Simulation summary

Compound & Space group & Case & Theory & Remark & Result \\
\hline
zinc-blende InSb & F-43m & interstitial As, with the pure elements as reservoirs & r2SCAN+rVV10 with HSE06 band edges & an unsure finite-size correction; a lower state may be missing; not checked against measurements & defect formation energy at mid-gap 1.95 eV; q minimizing the formation energy E$_f$(q) at E$_F$ = E$_g$/2 above the VBM 1 e \\
alpha-quartz SiO$_2$ & - & zirconium at the silicon position ($\mathrm{Zr_{Si}}$), atoms exchanged with reservoirs of the pure elements & r2SCAN with HSE06 band edges & not converged with the cell's size; not checked against measurements & defect formation energy at mid-gap -0.58 eV; q minimizing the formation energy E$_f$(q) at E$_F$ = E$_g$/2 above the VBM 0.00 e \\
HfZrO4 & Cmmm & Mg on Zr's site, with the pure elements as reservoirs & rev-vdW-DF2 with HSE06 band edges & not checked against measurements & defect formation energy at mid-gap 3.53 eV; q minimizing the formation energy E$_f$(q) at E$_F$ = E$_g$/2 above the VBM -2 e \\
β-Ga$_2$O$_3$ & - & cerium at the gallium position ($\mathrm{Ce_{Ga}}$), Wyckoff position 4i, 6-fold coordinated by O at 2.00 Å on average, Δμ$_i$ = 0 for all elements (elemental references) & rev-vdW-DF2 with HSE06 band edges & not checked against measurements & defect formation energy at mid-gap -3.29 eV; q minimizing the formation energy E$_f$(q) at E$_F$ = E$_g$/2 above the VBM 1 e \\
sapphire (Al$_2$O$_3$) & - & platinum at the aluminum position ($\mathrm{Pt_{Al}}$), atoms exchanged with reservoirs of the pure elements & r2SCAN with HSE06 band edges & not checked against measurements & defect formation energy at mid-gap 9.17 eV; q minimizing the formation energy E$_f$(q) at E$_F$ = E$_g$/2 above the VBM 1 e \\
c-Si & - & substitutional gold impurity ($\mathrm{Au_{Si}}$), atoms exchanged with reservoirs of the pure elements & HSE06 & not checked against measurements & defect formation energy at mid-gap 2.01 eV; q minimizing the formation energy E$_f$(q) at E$_F$ = E$_g$/2 above the VBM 0.00 e; formation energy (charge +1, Fermi level at VBM) 1.68 eV; formation energy (charge 0, Fermi level at VBM) 2.01 eV; formation energy (charge -1, Fermi level at VBM) 2.71 eV \\
ZrO2 & Pca21 & interstitial Al, with the pure elements as reservoirs & HSE06 & a lower state may be missing; not checked against measurements & defect formation energy at mid-gap -1.11 eV; q minimizing the formation energy E$_f$(q) at E$_F$ = E$_g$/2 above the VBM 3 e; formation energy (charge +3, Fermi level at VBM) -9.40 eV; formation energy (charge +1, Fermi level at VBM) -0.24 eV; formation energy (charge 0, Fermi level at VBM) 4.48 eV; formation energy (charge -1, Fermi level at VBM) 9.26 eV \\
anatase TiO2 & I41/amd & interstitial As, with the pure elements as reservoirs & rev-vdW-DF2 with HSE06 band edges & a lower state may be missing; an unsure finite-size correction; not checked against measurements & defect formation energy at mid-gap -1.94 eV; q minimizing the formation energy E$_f$(q) at E$_F$ = E$_g$/2 above the VBM 5 e \\
zircon (ZrSiO$_4$) & - & arsenic at the oxygen position ($\mathrm{As_{O}}$), atoms exchanged with reservoirs of the pure elements & r2SCAN with HSE06 band edges & not checked against measurements & defect formation energy at mid-gap 9.65 eV; q minimizing the formation energy E$_f$(q) at E$_F$ = E$_g$/2 above the VBM 1 e \\
2H-WSe2 & P63/mmc & interstitial P, with the pure elements as reservoirs & rev-vdW-DF2 with HSE06 band edges & a lower state may be missing; not checked against measurements & defect formation energy at mid-gap 2.51 eV; q minimizing the formation energy E$_f$(q) at E$_F$ = E$_g$/2 above the VBM -1 e \\
MgZnO2 & Pmc21 & As on Zn's site, an ordered alloy, with the pure elements as reservoirs & r2SCAN with HSE06 band edges & not checked against measurements & defect formation energy at mid-gap 2.23 eV; q minimizing the formation energy E$_f$(q) at E$_F$ = E$_g$/2 above the VBM 1 e \\
cubic Sc$_2$O$_3$ & - & hydrogen in an interstitial position ($\mathrm{H_{i}}$), atoms exchanged with reservoirs of the pure elements & rev-vdW-DF2 with HSE06 band edges & a lower state may be missing; not checked against measurements & defect formation energy at mid-gap 0.35 eV; q minimizing the formation energy E$_f$(q) at E$_F$ = E$_g$/2 above the VBM 1 e \\
ZB InP & - & oxygen in an interstitial position ($\mathrm{O_{i}}$), atoms exchanged with reservoirs of the pure elements & rev-vdW-DF2 with HSE06 band edges & a lower state may be missing; not checked against measurements & defect formation energy at mid-gap -1.24 eV; q minimizing the formation energy E$_f$(q) at E$_F$ = E$_g$/2 above the VBM 0.00 e \\
rhombohedral Sb$_2$Te$_3$ & R$\bar{3}$m & tin at the antimony position ($\mathrm{Sn_{Sb}}$), atoms exchanged with reservoirs of the pure elements & r2SCAN+rVV10 with HSE06 band edges & an unsure finite-size correction; not checked against measurements & defect formation energy at mid-gap -0.44 eV; q minimizing the formation energy E$_f$(q) at E$_F$ = E$_g$/2 above the VBM -1 e \\
zinc-blende InAs & F$\bar{4}$3m & hydrogen at the arsenic position ($\mathrm{H_{As}}$), atoms exchanged with reservoirs of the pure elements & rev-vdW-DF2 with HSE06 band edges & a lower state may be missing; not checked against measurements & defect formation energy at mid-gap 2.10 eV; q minimizing the formation energy E$_f$(q) at E$_F$ = E$_g$/2 above the VBM 2 e \\
zinc-blende ZnSe & F$\bar{4}$3m & ruthenium at the zinc position ($\mathrm{Ru_{Zn}}$), atoms exchanged with reservoirs of the pure elements & r2SCAN with HSE06 band edges & not checked against measurements & defect formation energy at mid-gap 3.38 eV; q minimizing the formation energy E$_f$(q) at E$_F$ = E$_g$/2 above the VBM 0.00 e \\
cubic BAs & F-43m & Si on As's site, with the pure elements as reservoirs & r2SCAN with HSE06 band edges & not checked against measurements & defect formation energy at mid-gap 0.23 eV; q minimizing the formation energy E$_f$(q) at E$_F$ = E$_g$/2 above the VBM -1 e \\
Ta3N5 & Cmcm & Mo on Ta's site, on the 8f site with 6 N neighbours at a mean 2.09 Å, with the pure elements as reservoirs & HSE06 & a hybrid suits this metal reservoir poorly; not checked against measurements & defect formation energy at mid-gap 2.61 eV; q minimizing the formation energy E$_f$(q) at E$_F$ = E$_g$/2 above the VBM 1 e; formation energy (charge +1, Fermi level at VBM) 1.47 eV; formation energy (charge 0, Fermi level at VBM) 3.14 eV; formation energy (charge -1, Fermi level at VBM) 5.09 eV \\
zinc-blende GeSi & F$\bar{4}$3m & potassium at the germanium position ($\mathrm{K_{Ge}}$), atoms exchanged with reservoirs of the pure elements & rev-vdW-DF2 with HSE06 band edges & not converged with the cell's size; not checked against measurements & defect formation energy at mid-gap 3.93 eV; q minimizing the formation energy E$_f$(q) at E$_F$ = E$_g$/2 above the VBM -1 e \\
trigonal YOF & - & carbon at the oxygen position ($\mathrm{C_{O}}$), atoms exchanged with reservoirs of the pure elements & HSE06 & not checked against measurements & defect formation energy at mid-gap 9.25 eV; q minimizing the formation energy E$_f$(q) at E$_F$ = E$_g$/2 above the VBM 2 e; formation energy (charge +4, Fermi level at VBM) -3.20 eV; formation energy (charge +2, Fermi level at VBM) 2.62 eV; formation energy (charge +1, Fermi level at VBM) 5.95 eV; formation energy (charge -1, Fermi level at VBM) 13.32 eV \\
3C-SiC & - & cobalt in an interstitial position ($\mathrm{Co_{i}}$), atoms exchanged with reservoirs of the pure elements & rev-vdW-DF2 with HSE06 band edges & a lower state may be missing; not checked against measurements & defect formation energy at mid-gap 4.41 eV; q minimizing the formation energy E$_f$(q) at E$_F$ = E$_g$/2 above the VBM 0.00 e \\
zinc-blende GaSb & F-43m & B on Sb's site, with the pure elements as reservoirs & HSE06 & an unsure finite-size correction; not checked against measurements & defect formation energy at mid-gap 1.82 eV; q minimizing the formation energy E$_f$(q) at E$_F$ = E$_g$/2 above the VBM -2 e; formation energy (charge -2, Fermi level at VBM) 2.70 eV \\
bixbyite Dy$_2$O$_3$ & - & fluorine at the oxygen position ($\mathrm{F_{O}}$), atoms exchanged with reservoirs of the pure elements & rev-vdW-DF2 with HSE06 band edges & the guest's 4f shell is frozen; not checked against measurements & defect formation energy at mid-gap -0.97 eV; q minimizing the formation energy E$_f$(q) at E$_F$ = E$_g$/2 above the VBM 1 e \\
2H-WS2 & P63/mmc & Pd on W's site, with the pure elements as reservoirs & rev-vdW-DF2 with HSE06 band edges & not checked against measurements & defect formation energy at mid-gap 4.74 eV; q minimizing the formation energy E$_f$(q) at E$_F$ = E$_g$/2 above the VBM -1 e \\
Zn2SnO4 & P4122 & Sb on Zn's site, on the 4c site with 4 O neighbours at a mean 1.99 Å, with the pure elements as reservoirs & HSE06 & not checked against measurements & defect formation energy at mid-gap 1.30 eV; q minimizing the formation energy E$_f$(q) at E$_F$ = E$_g$/2 above the VBM 3 e; formation energy (charge +3, Fermi level at VBM) -3.70 eV; formation energy (charge +1, Fermi level at VBM) -0.01 eV \\
beta-Si$_3$N$_4$ & P6$_3$/m & erbium at the silicon position ($\mathrm{Er_{Si}}$), atoms exchanged with reservoirs of the pure elements & HSE06 & the guest's 4f shell is frozen; not checked against measurements & defect formation energy at mid-gap 1.62 eV; q minimizing the formation energy E$_f$(q) at E$_F$ = E$_g$/2 above the VBM -1 e; formation energy (charge 0, Fermi level at VBM) 3.88 eV; formation energy (charge -1, Fermi level at VBM) 4.50 eV \\
quartz-type GeO$_2$ & - & chromium at the germanium position ($\mathrm{Cr_{Ge}}$), atoms exchanged with reservoirs of the pure elements & rev-vdW-DF2 with HSE06 band edges & not checked against measurements & defect formation energy at mid-gap -0.59 eV; q minimizing the formation energy E$_f$(q) at E$_F$ = E$_g$/2 above the VBM 1 e \\
GeSi$_3$ & P$\bar{4}$m2 & fluorine in an interstitial position ($\mathrm{F_{i}}$), atomically ordered alloy, each species in equilibrium with its pure elemental phase & r2SCAN with HSE06 band edges & a lower state may be missing; not checked against measurements & defect formation energy at mid-gap -1.91 eV; q minimizing the formation energy E$_f$(q) at E$_F$ = E$_g$/2 above the VBM 1 e \\
zinc-blende CdTe & - & tin at the tellurium position ($\mathrm{Sn_{Te}}$), atoms exchanged with reservoirs of the pure elements & HSE06 & not checked against measurements & defect formation energy at mid-gap 3.21 eV; q minimizing the formation energy E$_f$(q) at E$_F$ = E$_g$/2 above the VBM 0.00 e; formation energy (charge +4, Fermi level at VBM) 1.87 eV; formation energy (charge +2, Fermi level at VBM) 2.09 eV; formation energy (charge 0, Fermi level at VBM) 3.21 eV; formation energy (charge -1, Fermi level at VBM) 4.15 eV \\
bixbyite Y$_2$O$_3$ & - & calcium at the yttrium position ($\mathrm{Ca_{Y}}$), Wyckoff site 8a, coordination number 6 with O ligands, mean distance 2.28 Å, each chemical potential equal to the energy per atom of the pure element & r2SCAN with HSE06 band edges & not checked against measurements & defect formation energy at mid-gap 2.48 eV; q minimizing the formation energy E$_f$(q) at E$_F$ = E$_g$/2 above the VBM -1 e \\
monoclinic HfO$_2$ & P2$_1$/c & gold at the hafnium position ($\mathrm{Au_{Hf}}$), atoms exchanged with reservoirs of the pure elements & HSE06 & a hybrid suits this metal reservoir poorly; not checked against measurements & defect formation energy at mid-gap 11.79 eV; q minimizing the formation energy E$_f$(q) at E$_F$ = E$_g$/2 above the VBM -1 e; formation energy (charge +1, Fermi level at VBM) 11.90 eV; formation energy (charge -1, Fermi level at VBM) 14.63 eV; formation energy (charge -2, Fermi level at VBM) 18.00 eV; formation energy (charge -3, Fermi level at VBM) 21.61 eV \\
trigonal Te & P3121 & B on Te's site, with the pure elements as reservoirs & rev-vdW-DF2 with HSE06 band edges & an unsure finite-size correction; not checked against measurements & defect formation energy at mid-gap 2.46 eV; q minimizing the formation energy E$_f$(q) at E$_F$ = E$_g$/2 above the VBM -1 e \\